a free-standing (001) film of 6 cation layers cut from tetragonal (P42/nmc) Hf0.5Zr0.5O2, indexed on a 3.6 × 3.6 × 5.2 Å cell, Hf and Zr in alternate planes, at +3% biaxial strain, bare, held to its symmetry
functional: r²SCAN on r²SCAN+rVV10 geometries
remark: not checked against measurements; keeps its phase only while its symmetry is held
surface energy σ (mean of both faces, relative to the equally strained crystal): 1.41 J/m²
energy relative to the unstrained bulk monoclinic (P21/c) phase: 606.0 meV per cation
absolute vacuum-level difference between the two surfaces: 0.00 eV

low-density non-crystalline InGaZnO4 (mass density 4.75 g/cm³), O atom (bonded to 2 In and 1 Ga; 3.42 Å from the defect) at interstitial H (charge +1; as a hydroxyl; nearest metals Zn at 2.6 Å, In at 2.6 Å, In at 2.7 Å, Ga at 3.3 Å and Ga at 3.6 Å)
functional: HSE06 on r²SCAN geometries
remark: such values missed their lab check; a learned potential made the glass; includes a lasting rearrangement of the glass
¹⁷O NMR quadrupolar coupling parameter C_Q: 6.41 MHz

isolated Zn⁰–Kr⁰ atom pair, lowest electronic state found, classical scattering by the repulsive part of the potential, by centre-of-mass energy
functional: scalar-relativistic r²SCAN
remark: not checked against measurements
momentum transfer cross-section σ_mt at a collision energy of 100 eV: 3.97 Å²
momentum transfer cross-section σ_mt at a collision energy of 300 eV: 2.43 Å²
momentum transfer cross-section σ_mt at a collision energy of 1000 eV: 1.37 Å²
momentum transfer cross-section σ_mt at a collision energy of 3000 eV: 0.708 Å²

aqueous [CoCl4]²⁻, tetrahedral, quartet
functional: B3LYP-D4/C-PCM with no outer waters
max. harmonic vib. freq.: 276 cm^-1

ZrO2 with the tetragonal P42/nmc structure, clamped to the polar phase's (001) plane at 0% biaxial strain, in its own lowest orientation
functional: LDA
remark: the same calculation in r2SCAN+rVV10 missed its lab check
energy relative to the polar orthorhombic Pca2_1 film: 22.7 meV per formula unit

monoclinic (P21/c) ZrO2 with Ca on 6.25% of the cation sites and compensating vacancies on 3.12% of the O sites, stress-free, one quasi-random Zr30Ca2O62 cell
functional: r²SCAN+rVV10
⟨Z*⟩ of Ca: 2.48 e
⟨Z*⟩ of Zr: 5.24 e
⟨Z*⟩ of O: -2.61 e

corundum (Al2O3), S_i center, in the lowest form on its migration path
functional: r2SCAN
remark: a rival form or path lies close; not checked against measurements
relaxation volume at charge -2, Fermi level at the top of the valence band: 25.5 Å3
relaxation volume of the defect with charge -2, electron chemical potential at the CBM: 9.6 Å3

amorphous SiO2 with 4.1 OH per nm², reaction O-H* + HfCl4 → O-HfCl3* + HCl at a full inhibitor layer of CF3COOH (bound by CF3COOH + OH* → C2O2F3* + H2O; 3.4 per nm²), less one molecule per cell,, 1.45 nm² cell
functional: r²SCAN+rVV10
remark: one patch of a glass that a learned potential made; the slab has a lower form
TS bond length of the reacting H–Cl pair: 1.39 Å
TS bond length of the reacting Hf–O pair: 2.11 Å
TS bond length of the reacting O–H pair: 1.49 Å
TS bond length of the reacting Hf–Cl pair: 2.74 Å

gas-phase reaction SiH2Cl2 + HN(CH3)2 → SiHCl2N(CH3)2 + H2
functional: ωB97X-D3(BJ)
Si–H interatomic distance for the bond that reacts in the first reactant: 1.47 Å
Mayer bond order in reactant 1 of the Si–H bond involved in the reaction: 0.94
Hirshfeld partial charge on the Si atom of the first reactant: 0.35 e
separation between the H and N atoms of the second reactant's reacting bond: 1.01 Å
Mayer bond index for the H-N bond that reacts in the second reactant: 0.98

surface decomposition of Ru(C2H5)Cl3* to Ru(C2H4)Cl3* + H* on the Al termination of RuAl(100)
functional: optB88-vdW//rev-vdW-DF2
remark: this method puts whole depositions too far uphill; the program warned about an electronic state
ΔE_rxn (species adsorbed separately): -0.10 eV

single Cu adatom on the Co_0.75Pb_0.25 top layer of Co(0001)
functional: RPBE
remark: not checked against measurements; the added element's arrangement is assumed
ΔE_hop, easy direction: 0.463 eV
adatom–substrate atom exchange barrier: 0.884 eV

gaseous (cyclopentadienyl)tris(dimethylamido)hafnium (HfCp(NMe2)3), C atom (bonded to 3 H and N; one of 6 alike), isolated molecule
functional: r²SCAN+rVV10
smallest bonded C–H distance: 1.09 Å
longest C-H bond distance: 1.10 Å
C-N bond distance: 1.45 Å

clean Si(001)-2×1, reaction SiH3Cl(g) → SiH2Cl* + H* (dissociative adsorption) at the two atoms of one dimer (bare Ge and bare Ge), 2.36 nm² cell
functional: HSE06-D3(BJ)//r²SCAN+rVV10
remark: r2SCAN+rVV10 missed its lab check on barriers
E_a (relative to the adsorbed state): 0.55 eV
transition state energy with respect to the isolated reactants: -0.01 eV
activation energy of the reverse reaction: 1.82 eV
E_a,overall (largest energy increase from any state to a later one): 0.55 eV

AlCu3 in #59, free-standing (100) slab, 0.21 nm thick,, with the a axis shorter than b, 1 atomic layer
functional: RPBE on rescaled r²SCAN geometries
remark: not checked against measurements
energy ΔE above the bulk crystalline phase (T = 0 K): 0.701 eV/atom
effective surface energy γ_eff at 0 K (excess energy per nominal area): 0.93 J/m²

amorphous In2O3, O atom (bonded to 4 In; 3.14 Å from the defect) at interstitial H (charge +1; as a hydroxyl; nearest metals In at 2.5 Å, In at 2.5 Å, In at 2.6 Å, In at 2.7 Å and In at 2.8 Å)
functional: LAK on r²SCAN geometries
remark: such values missed their lab check; a learned potential made the glass
¹⁷O NMR quadrupolar coupling parameter C_Q: 1.77 MHz

threefold-coordinated Si atom bonded to two Ge and one O close to the interface between a HfO2/SiO2 bilayer and Si0.75Ge0.25(001) epitaxially strained to Si, 0.4 Å into the Si0.75Ge0.25 from interface 4, the lower (001) face of Si0.75Ge0.25 against SiO2, total charge 0, reaction: Si-H + NH3 → Si-NH2 + H2
functional: HSE06
remark: one path at one site in one model; the molecule starts bonded to another atom; not checked against measurements
energy of the initial state with respect to a lone neutral passivated site and a free NH3 molecule: -1.29 eV

vapor-phase conversion of RhCl(CO)2 into Rh(C2H5)ClI(CO)2 via CH3CH2I oxidative addition
functional: transition-state theory with Eckart tunneling on ωB97M-V//ωB97X-D3(BJ)
remark: this method missed its lab check on rates; may be far slower at low pressure; backside and radical paths weren't searched
log₁₀ of the second-order rate constant (cm³ molecule⁻¹ s⁻¹) in the infinite-pressure limit at 100 °C: -17.7
log₁₀ of the second-order rate constant (cm³ molecule⁻¹ s⁻¹) in the infinite-pressure limit at 200 °C: -17.2
log₁₀ of the second-order rate constant (cm³ molecule⁻¹ s⁻¹) in the infinite-pressure limit at 300 °C: -16.8
log₁₀ of the second-order rate constant (cm³ molecule⁻¹ s⁻¹) in the infinite-pressure limit at 400 °C: -16.6

TiN (100), bare, reaction RuO4 → RuO3* + O* at a full inhibitor layer of acetylacetone (enol) (bound by Hacac → C5H7O2* + ½ H2; 3.4 per nm²), 1.78 nm² cell, gas at 10 Pa
functional: transition-state theory on r²SCAN+rVV10
remark: not checked against measurements; each molecule is taken to wait as the bound ion; from a constrained structure, not a true saddle; the rate leaves out the wait in a deeper state, so may be far too fast; the top may be a constrained point on the way into the layer; with estimated vibrations
log10 of the reverse rate constant in s⁻¹ at 250 °C: -11.1
decadic logarithm of the reaction probability per incident molecule at 250 °C: 0.0

Mo atom dissolved interstitially in amorphous Ru37Ta37N26, relaxed from the largest voids, mean over sites
functional: PBEsol on r²SCAN geometries
remark: not checked against measurements; a learned potential made the glass
solution energy relative to bulk Mo: 0.86 eV

gas-phase reaction Ru(PhEt)(chd) → Ru(PhEt) + chd, PhEt: ethylbenzene, chd: 1,3-cyclohexadiene
functional: CCSD(T)//PBE0-D3(BJ)
remark: not checked against measurements
reaction enthalpy at 298 K: 379.4 kJ mol⁻¹

amorphous HfO2 surface bearing 6.7 OH groups per nm², methoxo(methyl)bis(methylcyclopentadienyl)hafnium adsorbed on a full inhibitor layer of aniline (bound by aniline + OH* → C6H6N* + H2O; 4.2 per nm²), 1.19 nm² cell
functional: transition-state theory on optB88-vdW//r²SCAN+rVV10
remark: not checked against measurements; one patch of a glass that a learned potential made; with estimated vibrations
Arrhenius activation energy of molecular desorption at 250 °C: 0.90 eV
log10[k_des,mol (s⁻¹)] at 150 °C: 8.0
log10[k_des,mol (s⁻¹)] at 250 °C: 10.1
log10[k_des,mol (s⁻¹)] at 350 °C: 11.5

(100) silicon with a 2×1 dimer reconstruction and every dimer atom singly H-terminated, etch step H2O2(g) → H2O (near the surface, with no covalent bond to it) + O (on a further Si and its neighbour Si), with the surface's Si-Si parted (the first reaction of H2O2 near the Si-Si dimer bond of (*Si)2(*SiH)SiH; biaxially strained by +2%), 1.23 nm² cell
functional: HSE06-D3(BJ)//r²SCAN+rVV10
remark: not checked against measurements
reactant adsorption energy (negative if bound): -0.27 eV
energy change on forming the product from the separated reactants: -4.87 eV

bimolecular gas-phase abstraction step H + WOF4 → WOF3 + HF
functional: PBE0-D3(BJ)//ωB97X-D3(BJ)
remark: the same calculation in ωB97M-V missed its lab check on transition metals' reaction enthalpies; strong spin-orbit coupling is left out
enthalpy of reaction at 298 K: -23.4 kJ mol⁻¹

gaseous RuOBr, name: bromooxoruthenium
functional: CCSD(T)//ωB97X-D3(BJ)
remark: not checked against measurements; a ground state's spin is unsure
adiabatic ionisation energy: 8.85 eV
EA_vert: 2.14 eV
adiabatic electron affinity (AEA): 2.55 eV